| Compound | Symmetry | System | Theory | Remark | Result |
|---|---|---|---|---|---|
| Hf1 Pd1 Si1 | P2₁/m | - | DFT-PBEsol | - | DOS within ~0.4 eV of EF 0.313 states/eV per atom |
| O6 Pb1 Sn2 Sr1 | I4̄2m | - | DFT-PBEsol | - | conduction-band effective mass 0.43 m0 |
| La3 Ru1 | Pnma | - | optPBE-vdW | - | DOS within ~0.4 eV of EF 1.173 states/eV per atom |
| C2 Mo1 Ta2 V1 | P3m1 | - | DFT-PBEsol | - | DOS within ~0.4 eV of EF 0.424 states/eV per atom |
| Y6BiAs2S3 | P-1 | neutral S vacancy (site 2 of 2), 36-atom cell, from the pure elements | PET-MAD-S 1.6 (machine-learned potential) | - | formation energy E_f 4.62 eV |
| C5 Mo3 N1 Ta3 | P2 | - | DFT-r2SCAN | - | polycrystalline transverse sound velocity 4.215 km s⁻¹; ΘD (elastic) 629.9 K |
| Au1 In1 Te2 | Pccm | - | rVV10 | - | bulk modulus K 21 GPa |
| Ge1 Si6 Sn1 | Amm2 | - | DFT-HSE06 | - | calculated widest band gap in the vicinity of the Fermi level 0.680 eV; calculated HOMO-LUMO energy gap ΔEHL 0.680 eV |
| HfZrS3Te | Pm | sheet, 1 layer | HSE06+D3 | - | VBM depth below vacuum 5.44 eV |
| Co1 Ru1 Si2 Ta2 | R3̄m | - | DFT-r2SCAN | - | a-axis length 3.931 Å; c 21.72 Å; density ρ 9.906 g/cc; nearest-neighbor distance averaged over all atoms 2.489 Å; minimum interatomic distance 2.487 Å |
| Mo1 Ni1 Ru2 (100) | Imm2 | 4.1 Å film | DFT-HSE06 | doubtful: it includes the strain energy of another functional's geometry | surface energy γ 2.74 J m⁻² |
| CoPdNi | C2/m | (100) surface, 21.3 Å film | r2SCAN+rVV10 | - | net magnetization 1.03 Bohr magnetons per atom |